Crystal, Space group, Case, Functional, Remark, Net p spin on the atom (in its PAW sphere) [electrons]
o-hafnium(IV) oxide, Pca21, "pair made of Sc incorporated on the Hf sublattice and Si incorporated on the Hf sublattice (Sc_Hf–Si_Hf), charge 0, spin 1/2, about C1 symmetry, nucleus: O with 1 Si at 1.77 Å, 1 Sc at 2.57 Å and 1 Hf at 2.65 Å, with the most spin", HSE06, "a lower, rearranged state exists; the electron may be partly the host's own", 0.647
monoclinic zirconium(IV) oxide, -, "pair made of Ti incorporated on the Zr sublattice and the O vacancy (Ti_Zr–V_O), charge 0, spin 1, on the O site with 3 Zr at a mean 2.09 Å, about C1 symmetry, nucleus: O with 4 Zr at 2.13 to 2.36 Å, 4.38 Å from the atom with the most spin", HSE06, -, 0.009